We ran r2SCAN+rVV10 shifted to the HSE06 gap on C13H12N4O4 (space group No. 4) and found that its index of refraction at 589 nm for light polarized 26° from the c-axis is 1.72, its refractive index nb at 589 nm is 1.93 and its index of refraction at 589 nm along a principal axis tilted 22° from a is 2.32.

When CaTeO4 (space group No. 13) is calculated with r2SCAN, the electron density-of-states effective mass is 0.55 mₑ, the Nc at 300 K is 1e+19 cm⁻³, the splitting between the lowest and second-lowest conduction bands is 1.89 eV, the hole mass is 3.8 mₑ, the hole density-of-states effective mass is 4.1 mₑ and the effective density of states at the valence band edge at 300 K is 2.1e+20 cm⁻³.